r2SCAN predicts that AuAsO4 in #15 has a static dielectric constant of 5.9. r²SCAN+U and HSE06 gives ZnFeP2O7 in P-1 a static dielectric constant of 8.5. r²SCAN+U and PBEsol+U predicts that CeSF in P4/nmm has a static dielectric constant of 19.5. r²SCAN+U gives magnesium cobaltite in #227 a static dielectric constant of 8.4. r2SCAN predicts that ordered In0.5Al0.5N in #122 has a static dielectric constant of 10.2. r2SCAN predicts that ordered Mg0.8Cd0.2S in #119 has a static dielectric constant of 6.7. r²SCAN and HSE06 predicts that EuBi2O4I in #123 has a static dielectric constant of 24.6. PBEsol+U predicts that TiVO4 in #12 has a static dielectric constant of 26.4. r²SCAN and r²SCAN+rVV10 predicts that Sb6O5F8 in #1 has a static dielectric constant of 22.0. r2SCAN predicts that RhSnS in #14 has a static dielectric constant of 33.8. r²SCAN and HSE06 predicts that ScCrN2 in #166 has a static dielectric constant of 21.8. In the lab, Pr2O3 (P-3m1) shows a static permittivity of 14.9 (hexagonal, bulk value). r2SCAN predicts that A-type Pr2O3 in P-3m1 has a static dielectric constant of 20.8.